First-principles data

intermetallic Rb2Co3Pd14 (R-3m) / r2SCAN / volume: 17.0 Å³/atom
lithium manganese ruthenium oxide (LiMnRuO4) (Imma) / r2SCAN+U / volume: 10.7 Å³/atom